Calculations on Sn substituting for Al (Sn_{Al}) in CuHg₂AlTe₄ [Pmn2₁, #31] (site fraction 1/4) with r²SCAN (remark: doubtful) yield a ΔE_sub of 1.50 eV.
With r²SCAN+rVV10, we obtain for Cd substituting for Mg in MgYPd [P-62m] (1 in 9) an average DOS within approximately ±0.4 eV of the Fermi level of 0.706 states/eV per atom.
With r²SCAN, we obtain for a neutral vacant Te site (Va_{Te}) in Cd₈S₅SeTe₂ [Pmm2, #25] (32-atom simulation cell) an average outward displacement of the defect's nearest neighbors of -0.399 Å and a maximum atomic displacement in the host lattice of 0.724 Å.
With OFR2, we obtain for ScRuSi [P-62m, #189] a spectral reflectance at 589 nm of 46.84 %, a refractive index at a wavelength of 589 nm of 3.552, an Im(ñ) at 589 nm of 2.451, a refractive index at a wavelength of 193 nm of 1.607 and an Im(ñ) at 193 nm of 2.051.
With MACE-MPA-0 (machine-learned potential), we obtain for Ca substituting for Cu (site 1 of 2) in Cu3AsSe4 [I-42m] (1 in 12) a ΔE_sub of -2.56 eV.
Calculations on a neutral Au vacancy (next to 1 Au and 7 In) in Au3In4 [C2/m] (28-atom cell) with HSE yield an average DOS within approximately ±0.4 eV of the Fermi level of 0.345 states/eV per atom.
Calculations on Sn substituting for Sc in ScIn3S6 [P21/m] (1 in 4) with GGA-PBEsol yield a calculated max. energy gap near EF of 0.822 eV and a calculated energy gap between occupied and unoccupied states of 0.000 eV.
Calculations on Zr₃PdNiCuAl₃ [P-6, #174] with GGA-PBEsol yield a calculated bandgap energy of 0.00 eV.
Calculations on Zr₂TaSeS₄Te [Cm, #8] with r²SCAN+D3(BJ) yield a formation energy from the elements of -1.44 eV per atom.
Calculations on the neutral Cu interstitial (Cuᵢ) in Ag₂AuGaF₆ [C2/m, #12] (30-atom simulation cell) with PBEsol+U yield a total spin magnetic moment of the cell of 1 μ_B and a maximum local spin moment of 0.438 μ_B.
With r²SCAN, we obtain for Ni substituting for Ir (Ni_{Ir}) in Hf₂MnIr [P4/mmm, #123] (site fraction 1/8) a ΔE_sub of 1.26 eV.
In the lab, undoped ZrO2 (phase not stated) shows a band gap of 5.8 eV (indirect). With GGA-PBEsol, we obtain for F substituting for O (F_{O}) in rutile-type zirconium oxide (6.25% F-doped) a calculated max. energy gap near EF of 3.740 eV and a calculated energy gap between occupied and unoccupied states of 0.000 eV.
With GGA-PBEsol, we obtain for RbDyO₂ (11-20) [R-3m, #166] (thickness t = 6.9 Å) a ⟨dNN⟩ of 2.319 Å, a film thickness (nucleus to nucleus) of 5.867 Å and a separation of the closest pair of atoms of 2.103 Å.
With GGA-PBEsol, we obtain for Zn₆SiGe₂O₁₂ [P1, #1] an aggregate compressional wave velocity VP of 5.918 km/s, a speed of sound (shear waves, polycrystal) of 2.559 km/s and a θD from the mean sound velocity of 366.0 K.
Calculations on Sc₅SiTe₄ [I4/m, #87] with r²SCAN yield a lattice parameter along the a axis of 9.238 Å and a cell parameter along the c axis of 5.779 Å.
With PBEsol+DMFT, we obtain for NbCrN [P4/nmm, #129] a maximum long-time d-shell magnetic moment in the paramagnetic phase of 0.128 μ_B and a maximum equal-time d-shell moment of 1.915 μ_B.